[r²SCAN] InAl3P4 [#160], titanium atom occupying an indium lattice site, site fraction 1/4: net magnetic moment of the simulation cell (spin only) = 1 μ_B, maximum spin magnetic moment on a single atom = 0.741 μ_B
[LDA] VPd5 [#65], (100) surface plane, 7.7-Å-thick slab: average DOS within approximately ±0.2 eV of the Fermi level = 1.196 states/eV per atom, spin polarization ratio near the Fermi energy = 41.72 %, maximum spin magnetic moment on a single atom = 1.448 μ_B
[PBEsol+DMFT] wolframite-type ScNbO4 [P2/c]: max. long-lived d moment (PM state) = 0.000 μ_B, largest instantaneous d-shell moment m_inst = 1.351 μ_B
[LDA] GaAs, molybdenum atom occupying a gallium lattice site, site fraction 1/16 (remark: doubtful: it includes the strain energy of another functional's geometry): substitutional energy = 3.12 eV